Simulation summary

B at the Al position neighboring an Al monovacancy in AlN (aluminum nitride) (charge -1, spin 1, about C1 symmetry, nucleus: Al with 4 N at 1.88 to 1.94 Å, 1.94 Å from the atom with the most spin) was studied in DD-PBE0 on HSE06 geometries, where its quadrupole coupling constant C<sub>Q</sub>(²⁷Al) equals 5.07 MHz and its spin density integrated over the atom's Voronoi cell equals 0.000 electrons.